Calculated properties

Within ωB97X-D3(BJ), the gas-phase CuI···SiH2Cl2 adduct formed prior to ligand exchange to CuCl and SiH2ClI (singlet state) is found to have a r(Cu–I) of the scissile bond of 2.37 Å, a Mayer bond order of the reaction's scissile Cu–I bond of 1.03, a r(Si–Cl) of the scissile bond of 2.11 Å, a Mayer bond order of the reaction's scissile Si–Cl bond of 0.92, a Cu-Cl bond distance (bond that forms during the reaction) of 2.24 Å and a MBO(Cu–Cl) for the bond formed during the reaction of 0.48. the gas-phase ligand exchange CuI + AlCl3 → CuCl + AlCl2I was studied in ωB97X-D3(BJ), where its reacting Cu-I bond length in reactant 1 equals 2.37 Å, its BO_Mayer(Cu–I) of the reacting bond in reactant 1 equals 1.04, its Hirshfeld charge q_Cu in reactant 1 equals 0.36 e, its separation between the Al and Cl atoms of the second reactant's reacting bond equals 2.07 Å, its second-reactant Mayer bond order for the Al–Cl bond that undergoes reaction equals 1.27 and its Hirshfeld charge on Al in the second reactant equals 0.54 e. Within ωB97X-D3(BJ), gaseous CuI2⁻ (singlet, anion of: copper diiodide) is found to have a Cu(center)–I(ligand) distance of 2.436 Å and a ∠I–Cu–I of 180 deg. the protonolysis reaction CuI(g) + CH3OH(g) → Cu(CH3O)(g) + HI(g) was studied in ωB97X-D3(BJ), where its reacting Cu-I bond length in reactant 1 equals 2.37 Å, its BO_Mayer(Cu–I) of the reacting bond in reactant 1 equals 1.04, its Hirshfeld charge q_Cu in reactant 1 equals 0.36 e, its separation between the H and O atoms of the second reactant's reacting bond equals 0.96 Å and its second-reactant Mayer bond order for the H–O bond that undergoes reaction equals 0.98. Within ωB97X-D3(BJ), gaseous CuI⁺ (doublet, cation of: copper monoiodide) is found to have a Cu–I separation of 2.437 Å. Within ωB97X-D3(BJ), the transition state of the gas-phase abstraction CuI + SiH3 → Cu + SiH3I (doublet reaction channel) is found to have a d(Cu–I) of the breaking bond of 2.56 Å, a Mayer bond order of the breaking Cu–I bond of 0.53, a Si-I distance (forming bond) of 2.64 Å and a Mayer bond order of the forming Si-I bond of 0.72. Within ωB97X-D3(BJ), the bimolecular abstraction CuI + SiH3 → Cu + SiH3I in the gas phase is found to have a reacting Cu-I bond length in reactant 1 of 2.37 Å, a BO_Mayer(Cu–I) of the reacting bond in reactant 1 of 1.04 and a Hirshfeld charge q_Cu in reactant 1 of 0.36 e.